* AgInSTe (I212121): GGA-PBEsol bulk modulus 50 GPa